Calculated properties

r2SCAN+rVV10 run on GaN(10-10) (one NH2 per top Ga, one H per top N) after HF adsorption of 2.0 nm⁻², 0.99 nm² cell (remark: from a provisional projection) finished: mean F-Ga ICOHP (added F bonded to 1 Ga) = -6.45 eV, mean F-Ga bond order ICOBI (added F bonded to 1 Ga) = 0.58